* beryllium dichloride (P-3m1, No. 164), 2D sheet, thickness of 3 layers: LDA calculated band gap 5.7 eV
* ordered W0.5Mo0.5S2 (C2/m, No. 12), 2D sheet, thickness of 4 layers: PBE+D3(BJ) electron affinity 4.2 eV
* ordered Mg2Al0.5In0.5B6 (Immm, No. 71): GGA-PBEsol calculated density 3.563 g/cc, mean nearest-neighbor separation 2.000 angstrom, a-axis lattice constant 3.085 angstrom, b lattice parameter 5.340 angstrom, unit cell dimension c 20.86 angstrom, mean Al–neighbor distance (12 nearest neighbors) 2.471 angstrom
* anatase-type zirconium(IV) oxide, (001) surface, film thickness 8.0 Å: GGA-PBEsol electron affinity 2.7 eV [measured: ZrO2 (phase not stated): electron affinity 2.5 eV]
* ordered Ta0.5Nb0.5P (Cm, No. 8), neutral phosphorus vacancy defect (site 2 of 6), 36-atom host supercell, chemical potentials taken from the elemental phases: PET-OMAD-S (machine-learned potential) energy of formation 4.3 eV
* hafnium(III) nitride (P63/mmc, No. 194), (10-10) surface, film thickness 8.1 Å: PW91 DOS within ~0.2 eV of E_F 0.332 states/eV per atom
* Li2PbGeS4 (I-42m, No. 121), gallium atom occupying a germanium lattice site, 1/4 substitution: LDA (remark: doubtful: it includes the strain energy of another functional's geometry) substitutional energy 0.4 eV
* MoSeTe (P-3m1), sheet, 2 layers: optB88-vdW E_vac − E_VBM 5.7 eV
* ordered AlAs0.25P0.75 (P-43m, No. 215): r²SCAN ΔE_mix vs. F-43m AlP and F-43m AlAs 5.419 meV atom⁻¹
* B2NP (P3m1, No. 156), (11-20) surface, film thickness 8.6 Å: SCAN calculated band gap 1.0 eV
* IrRhPt2O8 (Immm, No. 71): optB86b-vdW DOS within ~0.4 eV of E_F 0.575 states/eV per atom, spin polarization P close to the Fermi level -0.15 %, largest local magnetic moment (spin contribution) 0.085 μ_B
* InAl3Ga2N6 (Cm): HSE06@PBE calculated band gap 3.2 eV
* rhombohedral elemental antimony (R-3m, No. 166), (11-20) surface, film thickness 8.8 Å: PBEsol+D3(BJ) (remark: doubtful) DOS within ~0.2 eV of E_F 0.186 states/eV per atom
* AuTl2 (I4/mcm, No. 140), (101) surface, film thickness 9.1 Å: SevenNet-0 (machine-learned potential) surface energy 0.2 J/m²
* LiNi2Tl (P63/mmc, No. 194), cadmium atom occupying a lithium lattice site, 1/6 substitution: GGA-PBEsol a-axis lattice constant 4.220 angstrom, unit cell dimension c 7.513 angstrom, mean dopant–neighbour distance over the 6 closest atoms 2.551 angstrom, lattice volume change on a per-atom basis 2.330 %
* NaNO2 (Imm2): LAK (remark: doubtful: it includes the strain energy of another functional's geometry) ΔE_f -1.0 eV per atom [measured: formation enthalpy -358.65 kJ/mol (298 K)]
* BiSi2NbO8 (I-4m2, No. 119): HSE06@PBE calculated width of the largest electronic gap close to E_F 2.478 eV, calculated HOMO-LUMO gap 2.478 eV
* RbGaF4 (I-4m2, No. 119), (100) surface, film thickness 3.7 Å: HSE06@PBE E_vac − E_VBM 9.5 eV
* ordered AlP0.5Sb0.5 (R3m, No. 160): GGA-PBE volume 25 A^3/atom
* Si3GeC4 (P-43m): GFN1-xTB (tight binding) modulus of rigidity (Hill average) 130.3 GPa, Young's modulus (Voigt–Reuss–Hill average) 319.4 GPa, ΔE_mix vs. F-43m SiC and F-43m GeC -58.43 meV atom⁻¹, Poisson's ratio ν_H in the Hill approximation 0.226, Vickers hardness (empirical model) 19.67 GPa, longitudinal wave velocity of the polycrystalline aggregate 9.974 km s⁻¹
* SnGeSi (C2/m), (001) surface, 16.0 Å film, hydrogen-capped: r2SCAN+D3(BJ) (remark: doubtful: it includes the strain energy of another functional's geometry) γ (relative to bulk and molecular H2) 0.702 J/m²
* Sc2Se2Te (R3m), neutral Se vacancy (3-fold site), under -1% of biaxial strain in the (0001) plane, 35-atom cell: PBE+D3(BJ) average outward displacement of the defect's nearest neighbors 0.173 angstrom, greatest distance moved by any host atom 0.177 angstrom
* ordered Si0.5Ge1.5COS (P1, No. 1): MACE-MPA-0 (machine-learned potential) ΔE_f -0.4 eV per atom
* Hf2TiS3Se3 (P3m1), As substituting for S (site 3 of 3), 8.33% As: PBE+D3(BJ) a-axis lattice constant 3.592 angstrom, unit cell dimension c 17.46 angstrom, mean dopant–neighbour distance over the 3 closest atoms 2.533 angstrom, lattice volume change on a per-atom basis -0.047 %
* cubic perovskite potassium bismuthate: GGA-PBEsol (remark: doubtful) DOS within ~0.4 eV of E_F 0.262 states/eV per atom
* Mo (Im-3m), (110) surface, 8.8 Å film: LDA mean nearest-neighbor separation 2.626 angstrom, vertical distance between the film's topmost and bottommost nuclei 6.443 angstrom, shortest interatomic contact 2.626 angstrom
* Ti2InC (P63/mmc), (11-20) surface, 6.2 Å film: r²SCAN DOS within ~0.2 eV of E_F 0.763 states/eV per atom
* Rb3Cr2Cl9 (P63/mmc), Re substituting for Cr, 1 in 4: PET-OMat-S (machine-learned potential) substitutional energy 3.0 eV
* boron nitride, slab model of the (10-10) surface, ~9 Å thick: PBE0@PBE E_vac − E_VBM 7.6 eV
* ordered GaAl0.5In0.5O3 (R3, No. 146): r²SCAN electron band mass 0.28 mₑ
* WSSe (R3m, No. 160), 2D sheet, 1 monolayer: PBE+D3(BJ) ΔE_f -0.6 eV per atom
* Ti2W3 (C2/m, No. 12), (100) surface, film thickness 19.3 Å: GGA-PBE (remark: doubtful: it includes the strain energy of another functional's geometry) surface energy 3.3 J/m²